Relaxed structures from a DFT study of Ag on Si's site at the 90° Shockley partial in Si (Fd-3m)

They can include metastable forms and reference structures, such as a clean host or a free molecule. Learned potentials proposed many of the starting structures, and made any amorphous part.

The defect in the dipole's cell (AgSi575, net moment 1 μB), relaxed in r2SCAN:
576
Lattice="18.8602 -18.9094 0.0129 21.0645 18.9094 -0.0214 0 0 15.3992" pbc="T T T"
Si 19.65 -16.151 0.021
Si 21.836 -15.346 0.02
Si 15.063 -13.019 0.01
Si 21.739 -12.988 0.014
Si 17.285 -12.211 0.012
Si 23.924 -12.155 0.013
Si 17.257 -9.847 0.01
Si 23.901 -9.812 0.009
Si 19.484 -9.055 0.01
Si 19.517 -6.695 0.011
Si 26.133 -6.685 0.002
Si 8.26 -5.889 0.007
Si 15.064 -5.91 0.003
Si 21.746 -5.901 0.008
Si 28.346 -5.913 0.024
Si 34.842 -3.66 0.007
Si 28.398 -3.564 0.032
Si 15.165 -3.541 0.003
Si 21.852 -3.543 0.009
Si 3.688 -2.756 0.02
Si 17.438 -2.763 0.005
Si 24.086 -2.748 0.003
Si 17.733 -0.411 0.013
Si 1.095 0.395 0.034
Si 19.971 0.394 -0.005
Si 20.242 2.745 0.006
Si 34.075 2.658 0.029
Si 7.341 2.793 0.002
Si 13.738 2.895 0.017
Si 29.19 3.429 0.034
Si 22.486 3.545 0.007
Si 36.263 3.531 0.015
Si 15.946 3.606 0.007
Si 29.32 5.809 0.002
Si 16.008 5.942 0.01
Si 22.602 5.903 0.002
Si 18.22 6.708 0.003
Si 24.844 6.684 0.004
Si 24.884 9.05 0.001
Si 11.642 9.072 -0.008
Si 18.247 9.053 0.006
Si 13.847 9.833 0.026
Si 20.454 9.846 -0.001
Si 27.119 9.835 0.011
Si 20.427 12.2 -0.001
Si 27.101 12.208 0
Si 16.036 12.921 -0.002
Si 22.634 12.994 -0.005
Si 22.546 15.352 -0.005
Si 18.135 16.116 -0.001
Si 3.359 -0.397 0.082
Si 7.634 0.429 0.071
Si 13.831 12.168 0.06
Si 30.615 -2.834 0.158
Si 13.347 0.612 0.263
Si 31.207 -0.602 0.709
Si 11.134 0.617 1.256
Si 33.398 -0.629 1.699
Si 11.721 -3.434 1.803
Si 10.575 2.869 1.759
Si 18.421 -12.991 1.937
Si 25.024 -12.954 1.923
Si 13.888 -12.272 1.932
Si 20.629 -12.197 1.936
Si 13.887 -9.878 1.925
Si 20.596 -9.841 1.932
Si 27.187 -9.811 1.908
Si 9.427 -9.063 1.93
Si 16.127 -9.072 1.937
Si 29.404 -9.084 1.928
Si 22.805 -9.039 1.935
Si 29.402 -6.763 1.935
Si 9.436 -6.653 1.923
Si 16.164 -6.695 1.94
Si 22.836 -6.688 1.933
Si 18.411 -5.912 1.937
Si 25.051 -5.902 1.927
Si 11.686 -5.837 1.865
Si 25.144 -3.551 1.928
Si 4.839 -3.532 1.949
Si 18.516 -3.548 1.941
Si 33.772 -2.92 1.944
Si 20.767 -2.754 1.932
Si 14.056 -2.708 1.907
Si 21.037 -0.402 1.917
Si 27.616 -0.422 1.886
Si 23.304 0.391 1.87
Si 37.74 0.397 1.934
Si 23.577 2.742 1.93
Si 4.081 2.763 1.935
Si 16.956 2.754 1.937
Si 32.722 3.362 1.902
Si 19.18 3.544 1.934
Si 25.854 3.5 1.936
Si 6.23 3.612 1.906
Si 12.707 3.733 1.921
Si 32.713 5.776 1.908
Si 19.288 5.898 1.929
Si 25.965 5.873 1.919
Si 12.729 6.042 1.931
Si 28.229 6.628 1.947
Si 14.943 6.743 1.935
Si 21.51 6.697 1.927
Si 8.341 6.775 1.863
Si 28.256 9.027 1.93
Si 14.95 9.072 1.948
Si 21.551 9.056 1.927
Si 17.153 9.84 1.933
Si 23.775 9.848 1.924
Si 17.126 12.18 1.937
Si 23.757 12.212 1.924
Si 19.317 12.981 1.927
Si 25.98 13.012 1.925
Si 19.23 15.329 1.927
Si 21.411 16.14 1.921
Si 21.105 18.499 1.936
Si 16.35 -16.155 1.954
Si 18.543 -15.346 1.95
Si 31.595 -6 2.022
Si 27.361 -2.777 1.959
Si 7.063 -2.707 1.955
Si 14.526 -0.377 2.009
Si 4.488 0.416 2.002
Si 16.743 0.398 1.961
Si 30.348 2.653 1.973
Si 31.584 -3.672 2.098
Si 6.8 -0.339 2.107
Si 29.815 0.347 2.32
Si 11.233 -0.345 3.461
Si 34.279 0.333 3.703
Si 9.468 3.688 3.695
Si 26.089 -9.062 3.841
Si 12.773 -9.043 3.842
Si 12.791 -6.642 3.822
Si 24.078 -2.755 3.85
Si 10.662 -2.654 3.751
Si 24.295 -0.401 3.825
Si 36.587 -0.423 3.798
Si 26.514 0.374 3.778
Si 33.978 2.697 3.815
Si 13.677 2.783 3.827
Si 36.208 3.524 3.832
Si 22.615 5.905 3.847
Si 9.447 6.014 3.765
Si 31.602 6.62 3.842
Si 24.861 6.689 3.842
Si 24.904 9.063 3.843
Si 27.144 9.862 3.847
Si 27.146 12.253 3.842
Si 22.623 12.986 3.846
Si 22.529 15.342 3.845
Si 18.12 16.139 3.845
Si 19.66 -16.146 3.875
Si 21.842 -15.339 3.873
Si 15.061 -13.019 3.854
Si 21.735 -12.989 3.862
Si 17.285 -12.219 3.86
Si 23.926 -12.189 3.858
Si 10.544 -9.884 3.854
Si 17.26 -9.854 3.857
Si 23.89 -9.846 3.856
Si 19.486 -9.062 3.858
Si 19.521 -6.702 3.857
Si 26.095 -6.734 3.852
Si 28.31 -6.028 3.858
Si 15.053 -5.877 3.862
Si 21.746 -5.904 3.857
Si 8.325 -5.812 3.858
Si 28.336 -3.721 3.867
Si 34.832 -3.624 3.896
Si 15.127 -3.499 3.869
Si 21.851 -3.549 3.853
Si 8.316 -3.395 3.851
Si 3.663 -2.762 3.864
Si 17.42 -2.747 3.867
Si 3.348 -0.403 3.873
Si 17.717 -0.397 3.923
Si 1.12 0.406 3.854
Si 13.429 0.423 3.901
Si 19.987 0.393 3.876
Si 20.25 2.746 3.86
Si 26.972 2.703 3.868
Si 7.297 2.896 3.857
Si 22.494 3.542 3.854
Si 15.89 3.555 3.856
Si 29.346 5.817 3.896
Si 15.983 5.908 3.859
Si 18.199 6.685 3.852
Si 11.639 6.78 3.853
Si 18.235 9.033 3.853
Si 11.635 9.101 3.861
Si 13.853 9.825 3.88
Si 20.441 9.836 3.851
Si 13.84 12.149 3.914
Si 20.418 12.191 3.852
Si 16.026 12.947 3.87
Si 30.47 -2.856 4.033
Si 29.316 3.418 3.955
Si 7.709 0.605 4.123
Si 29.911 -0.605 4.537
Si 9.911 0.608 5.124
Si 27.696 -0.601 5.53
Si 10.443 2.855 5.628
Si 11.711 -3.441 5.737
Si 33.421 -0.433 5.727
Si 37.712 0.393 5.713
Si 8.355 6.756 5.716
Si 21.116 18.509 5.748
Si 16.298 -16.16 5.786
Si 18.508 -15.358 5.792
Si 18.412 -13 5.789
Si 25.023 -12.939 5.797
Si 13.936 -12.215 5.779
Si 20.621 -12.207 5.789
Si 20.587 -9.851 5.786
Si 13.913 -9.839 5.767
Si 27.193 -9.82 5.762
Si 9.428 -9.056 5.782
Si 16.148 -9.053 5.78
Si 22.795 -9.056 5.781
Si 29.398 -9.055 5.797
Si 9.435 -6.654 5.781
Si 16.18 -6.686 5.777
Si 22.819 -6.71 5.783
Si 29.398 -6.732 5.807
Si 31.602 -5.989 5.85
Si 18.425 -5.908 5.781
Si 25.029 -5.936 5.778
Si 11.681 -5.839 5.761
Si 25.094 -3.6 5.781
Si 4.825 -3.546 5.777
Si 18.533 -3.549 5.78
Si 27.304 -2.885 5.774
Si 20.784 -2.752 5.781
Si 33.711 -2.796 5.791
Si 7.036 -2.711 5.769
Si 14.017 -2.7 5.818
Si 21.064 -0.402 5.792
Si 4.331 0.41 5.823
Si 16.582 0.404 5.847
Si 23.303 0.404 5.774
Si 16.937 2.748 5.785
Si 4.09 2.775 5.783
Si 23.588 2.754 5.778
Si 19.167 3.537 5.776
Si 25.864 3.53 5.775
Si 32.855 3.501 5.779
Si 6.243 3.635 5.802
Si 12.654 3.588 5.755
Si 12.697 5.935 5.764
Si 19.283 5.895 5.775
Si 25.963 5.896 5.772
Si 32.779 5.874 5.768
Si 14.908 6.701 5.785
Si 21.508 6.69 5.769
Si 28.22 6.666 5.791
Si 14.931 9.042 5.802
Si 21.55 9.049 5.771
Si 28.253 9.051 5.776
Si 17.143 9.811 5.778
Si 23.773 9.839 5.766
Si 17.126 12.15 5.778
Si 23.752 12.203 5.766
Si 19.309 12.984 5.773
Si 25.971 13.002 5.762
Si 19.226 15.341 5.771
Si 21.412 16.146 5.769
Si 31.58 -3.665 5.91
Si 6.537 -0.375 5.883
Si 14.261 -0.337 5.947
Si 30.628 2.684 5.877
Si 31.235 0.38 6.185
Si 9.819 -0.374 7.309
Si 26.78 0.344 7.55
Si 10.413 -2.684 7.596
Si 24.456 -0.404 7.644
Si 34.526 0.369 7.611
Si 9.465 3.681 7.588
Si 9.439 6.005 7.643
Si 19.653 -16.15 7.712
Si 21.838 -15.345 7.716
Si 15.068 -13.004 7.712
Si 21.739 -12.988 7.714
Si 17.29 -12.206 7.715
Si 23.923 -12.155 7.713
Si 10.546 -9.873 7.711
Si 17.26 -9.841 7.712
Si 23.899 -9.813 7.71
Si 12.783 -9.061 7.695
Si 19.486 -9.053 7.712
Si 26.107 -9.028 7.688
Si 12.814 -6.675 7.673
Si 19.52 -6.692 7.712
Si 26.131 -6.688 7.704
Si 8.263 -5.888 7.707
Si 15.069 -5.902 7.705
Si 21.749 -5.899 7.71
Si 28.343 -5.916 7.728
Si 28.391 -3.57 7.738
Si 34.818 -3.64 7.686
Si 8.191 -3.514 7.698
Si 15.168 -3.535 7.704
Si 21.856 -3.54 7.711
Si 3.688 -2.755 7.718
Si 17.441 -2.759 7.705
Si 24.092 -2.746 7.704
Si 17.736 -0.409 7.713
Si 36.735 -0.416 7.666
Si 1.098 0.398 7.73
Si 19.975 0.395 7.695
Si 20.24 2.745 7.699
Si 27.013 2.706 7.666
Si 34.006 2.701 7.716
Si 7.343 2.793 7.702
Si 13.735 2.895 7.718
Si 29.325 3.444 7.738
Si 22.483 3.546 7.693
Si 36.222 3.541 7.705
Si 15.942 3.607 7.707
Si 29.349 5.839 7.706
Si 16.007 5.942 7.709
Si 22.602 5.904 7.695
Si 31.603 6.635 7.693
Si 11.642 6.749 7.685
Si 18.218 6.707 7.702
Si 24.843 6.688 7.691
Si 11.64 9.073 7.695
Si 18.246 9.051 7.704
Si 24.884 9.053 7.693
Si 13.845 9.836 7.729
Si 20.453 9.847 7.696
Si 27.116 9.849 7.692
Si 20.427 12.201 7.695
Si 27.1 12.218 7.689
Si 16.025 12.936 7.69
Si 22.634 12.996 7.693
Si 22.547 15.354 7.692
Si 18.113 16.13 7.692
Si 3.361 -0.396 7.78
Si 7.636 0.429 7.771
Si 13.826 12.171 7.765
Si 30.603 -2.831 7.872
Si 13.346 0.612 7.964
Si 31.14 -0.585 8.384
Si 11.134 0.617 8.956
Si 33.355 -0.62 9.367
Si 11.722 -3.431 9.506
Si 10.575 2.869 9.46
Si 16.349 -16.156 9.627
Si 18.542 -15.346 9.637
Si 18.421 -12.991 9.638
Si 25.025 -12.953 9.624
Si 13.889 -12.268 9.636
Si 20.629 -12.196 9.638
Si 13.888 -9.875 9.628
Si 20.597 -9.84 9.634
Si 27.188 -9.808 9.61
Si 9.428 -9.053 9.64
Si 16.128 -9.07 9.639
Si 29.404 -9.079 9.631
Si 22.806 -9.036 9.636
Si 29.403 -6.756 9.641
Si 16.165 -6.693 9.641
Si 22.838 -6.686 9.635
Si 9.437 -6.647 9.629
Si 18.412 -5.911 9.638
Si 25.054 -5.897 9.63
Si 11.687 -5.832 9.569
Si 4.84 -3.533 9.647
Si 18.518 -3.546 9.641
Si 25.148 -3.545 9.633
Si 33.761 -2.908 9.63
Si 20.77 -2.752 9.632
Si 14.057 -2.706 9.609
Si 21.045 -0.401 9.615
Si 27.621 -0.409 9.6
Si 23.317 0.393 9.567
Si 37.732 0.395 9.61
Si 23.584 2.745 9.603
Si 4.082 2.763 9.633
Si 16.956 2.754 9.635
Si 32.718 3.373 9.639
Si 19.18 3.544 9.63
Si 25.86 3.51 9.588
Si 6.231 3.613 9.605
Si 12.707 3.732 9.623
Si 32.712 5.787 9.618
Si 19.288 5.898 9.626
Si 25.962 5.884 9.604
Si 12.729 6.041 9.632
Si 14.943 6.742 9.635
Si 21.511 6.697 9.622
Si 28.211 6.682 9.612
Si 8.341 6.777 9.564
Si 14.951 9.07 9.646
Si 21.551 9.056 9.623
Si 28.247 9.063 9.611
Si 17.153 9.841 9.628
Si 23.775 9.849 9.619
Si 17.125 12.181 9.624
Si 23.757 12.213 9.62
Si 19.316 12.982 9.62
Si 25.98 13.012 9.621
Si 19.227 15.331 9.611
Si 21.409 16.14 9.614
Si 21.1 18.498 9.624
Si 31.594 -5.99 9.73
Si 27.365 -2.764 9.664
Si 7.064 -2.707 9.655
Si 14.527 -0.376 9.709
Si 4.489 0.416 9.7
Si 16.743 0.399 9.661
Si 31.577 -3.66 9.81
Si 6.8 -0.339 9.806
Si 30.341 2.692 9.762
Si 29.812 0.38 10.047
Si 11.233 -0.344 11.162
Si 34.299 0.294 11.373
Si 9.467 3.688 11.395
Si 12.766 -9.053 11.546
Si 26.098 -9.046 11.541
Si 12.79 -6.648 11.525
Si 10.661 -2.653 11.453
Si 24.305 -0.393 11.529
Si 36.604 -0.437 11.482
Si 1.116 0.404 11.545
Si 26.524 0.397 11.489
Si 26.919 2.745 11.545
Si 34.041 2.653 11.489
Si 13.679 2.783 11.528
Si 22.499 3.542 11.538
Si 36.247 3.512 11.522
Si 22.614 5.905 11.542
Si 9.448 6.014 11.465
Si 24.857 6.691 11.534
Si 18.236 9.034 11.549
Si 24.901 9.065 11.539
Si 20.444 9.835 11.549
Si 27.141 9.867 11.545
Si 20.419 12.189 11.546
Si 27.144 12.256 11.542
Si 22.624 12.984 11.544
Si 22.528 15.34 11.54
Si 18.132 16.129 11.538
Si 19.659 -16.147 11.566
Si 21.842 -15.338 11.569
Si 15.055 -13.035 11.554
Si 21.738 -12.986 11.562
Si 17.28 -12.224 11.562
Si 23.93 -12.183 11.558
Si 10.541 -9.899 11.564
Si 17.257 -9.859 11.559
Si 23.898 -9.837 11.557
Si 19.483 -9.063 11.559
Si 19.52 -6.703 11.558
Si 26.111 -6.713 11.554
Si 28.328 -5.992 11.563
Si 15.05 -5.881 11.564
Si 21.746 -5.902 11.558
Si 8.323 -5.81 11.561
Si 28.364 -3.671 11.577
Si 34.843 -3.633 11.572
Si 15.126 -3.501 11.57
Si 21.852 -3.546 11.554
Si 8.314 -3.393 11.553
Si 3.663 -2.765 11.563
Si 17.418 -2.748 11.567
Si 24.079 -2.748 11.551
Si 3.346 -0.405 11.569
Si 17.718 -0.397 11.622
Si 13.428 0.424 11.601
Si 19.989 0.393 11.572
Si 20.254 2.746 11.552
Si 7.296 2.895 11.557
Si 15.894 3.554 11.557
Si 29.18 3.553 11.631
Si 15.986 5.907 11.559
Si 29.291 5.894 11.557
Si 31.58 6.596 11.55
Si 18.202 6.685 11.55
Si 11.639 6.78 11.553
Si 11.637 9.101 11.56
Si 13.855 9.823 11.579
Si 13.845 12.146 11.611
Si 16.032 12.94 11.56
Si 30.501 -2.786 11.752
Si 7.707 0.605 11.823
Si 29.971 -0.483 12.302
Si 9.91 0.609 12.824
Si 27.725 -0.552 13.251
Si 10.444 2.855 13.327
Si 11.71 -3.443 13.438
Si 33.528 -0.505 13.43
Si 37.719 0.381 13.408
Si 8.356 6.758 13.415
Si 21.122 18.505 13.444
Si 16.317 -16.17 13.485
Si 18.52 -15.362 13.491
Si 18.412 -13.003 13.488
Si 25.023 -12.938 13.496
Si 13.887 -12.292 13.478
Si 20.622 -12.207 13.488
Si 13.885 -9.89 13.466
Si 20.589 -9.85 13.486
Si 27.196 -9.817 13.461
Si 9.422 -9.062 13.484
Si 16.127 -9.083 13.48
Si 22.798 -9.051 13.48
Si 29.4 -9.051 13.495
Si 9.432 -6.658 13.482
Si 16.167 -6.706 13.477
Si 22.824 -6.704 13.482
Si 29.403 -6.726 13.505
Si 31.608 -5.986 13.544
Si 18.414 -5.919 13.481
Si 25.036 -5.922 13.478
Si 11.679 -5.843 13.461
Si 4.823 -3.55 13.479
Si 18.526 -3.557 13.479
Si 25.106 -3.584 13.48
Si 33.757 -2.851 13.496
Si 20.777 -2.756 13.48
Si 27.315 -2.845 13.476
Si 7.033 -2.711 13.47
Si 14.016 -2.701 13.518
Si 21.057 -0.405 13.49
Si 4.326 0.409 13.522
Si 16.583 0.404 13.545
Si 23.294 0.404 13.472
Ag 30.527 2.602 13.473
Si 16.944 2.748 13.484
Si 4.085 2.774 13.483
Si 23.566 2.756 13.476
Si 32.932 3.289 13.467
Si 19.176 3.537 13.475
Si 25.825 3.541 13.472
Si 6.239 3.635 13.501
Si 12.655 3.587 13.454
Si 32.71 5.725 13.464
Si 12.699 5.934 13.463
Si 19.286 5.896 13.475
Si 25.947 5.904 13.473
Si 14.911 6.699 13.484
Si 21.512 6.688 13.47
Si 28.2 6.681 13.495
Si 14.934 9.04 13.5
Si 21.551 9.047 13.471
Si 28.242 9.059 13.482
Si 17.146 9.81 13.476
Si 23.775 9.836 13.468
Si 17.13 12.149 13.474
Si 23.751 12.2 13.467
Si 19.315 12.978 13.472
Si 25.972 12.996 13.467
Si 19.233 15.332 13.468
Si 21.417 16.142 13.467
Si 31.6 -3.658 13.603
Si 6.533 -0.375 13.582
Si 14.262 -0.338 13.647
Si 31.45 0.377 13.957
Si 9.817 -0.375 15.008
Si 10.411 -2.685 15.294
Si 24.438 -0.406 15.346
Si 26.751 0.35 15.256
Si 34.584 0.331 15.335
Si 9.464 3.681 15.286
Si 9.439 6.005 15.341
Si 10.539 -9.907 15.401
Si 12.772 -9.081 15.39
Si 26.108 -9.026 15.386
Si 12.809 -6.688 15.37
Si 8.189 -3.514 15.397
Si 36.782 -0.433 15.381
Si 26.929 2.711 15.386
Si 31.582 6.585 15.382
Si 11.643 6.748 15.382
